First-principles data

AgGaSr2(010) surface in Amm2, no. 38, 9.1 Å thick film / HISS (remark: doubtful: it includes the strain energy of another functional's geometry) / surface formation energy: 0.58 J/m2
Al2La3Mg(110) surface in P4/mmm, no. 123, 5.3 Å thick film / WC (remark: doubtful: it includes the strain energy of another functional's geometry) / surface formation energy: 0.98 J/m2
IrMgNiSc(110) surface in F-43m, no. 216, 8.8 Å thick film / r2SCAN meta-GGA / surface formation energy: 1.66 J/m2
CrIr5(110) surface in Amm2, no. 38, 4.6 Å thick film / DFT (PBEsol) (remark: doubtful) / surface formation energy: 3.24 J/m2
Pd5S2(001) surface in C2/c, no. 15, 8.0 Å thick film / r2SCAN meta-GGA / surface formation energy: 0.84 J/m2
CGaHf2(11-20) surface in P63/mmc, no. 194, 8.1 Å thick film / r2SCAN meta-GGA / surface formation energy: 2.40 J/m2
AsBiLaNi2(100) surface in P4/nmm, no. 129, 8.8 Å thick film / DFT (PBEsol) (remark: doubtful: the cells may differ in a second way, such as a distortion that only some of them made, so their differences needn't come from the stated change) / surface formation energy: 0.91 J/m2
NiRu4Y5(101) surface in P4/mmm, no. 123, 13.2 Å thick film / r2SCAN meta-GGA / surface formation energy: 1.91 J/m2